compound  space group  system  theory  remark  result
TaPt2Se6  P-3m1  vanadium atom occupying a tantalum lattice site, on 1 of 4 sublattice sites  rVV10  -  energy of substitution -0.14 eV
NiSb2  Pa-3  neutral boron interstitial defect, 24-atom supercell, Ni-rich conditions  HSE06  doubtful: it includes the strain energy of another functional's geometry  formation energy E_f 1.86 eV
NiTi2O5  Cmcm  -  PBEsol  -  transverse sound velocity vt of the polycrystalline aggregate 3.898 km s⁻¹; ΘD (elastic) 584.7 K
TaCo2  Fd-3m  rhenium atom occupying a tantalum lattice site, on 1 of 8 sublattice sites  HSE06  doubtful  total spin moment ms of the cell 34.98 μB
CdSnAsSb  R3m  indium atom occupying a cadmium lattice site, on 1 of 7 sublattice sites  r2SCAN+SOC  doubtful  energy of substitution -0.04 eV
SrSiBi2O8  P-3  -  GAM  doubtful: the cell is unstable against strain in DFT  elastic modulus C11 60.56 GPa; elastic modulus C12 26.24 GPa; elastic modulus C13 40.79 GPa; elastic modulus C33 -35.23 GPa; elastic modulus C44 26.89 GPa
Ir3RhSn2  Pmn2_1  -  PBEsol  -  heat of formation -0.07 eV/atom
In2Ga2PAs3  Cmm2  zinc atom occupying an indium lattice site, on 1 of 8 sublattice sites  r2SCAN  -  lattice constant a 8.158 angstrom; cell length b 8.190 angstrom; length of lattice vector c 5.846 angstrom; avg. dopant–NN distance (4 neighbors) 2.434 angstrom; volumetric strain based on volume per atom -1.707 %
Zr3Ti3CoSe2  P-62m  chlorine atom occupying a selenium lattice site, x_Cl = 16.7%  HSEsol  -  mean density of states in a window of roughly ±0.4 eV centred on EF 0.478 states/eV per atom
Fe5Al8  I-43m  -  r2SCAN  -  heat of formation -0.21 eV/atom
Ga2AlAs3  Cc  neutral interstitial aluminum, calculated in a cell of 48 atoms  r2SCAN  -  maximum change in position of a host atom 0.145 angstrom
Na3H2I(010) slab  Immm  film thickness 9.4 Å  MACE-MPA-0 (machine-learned potential)  -  surface energy per unit area 0.25 J m-2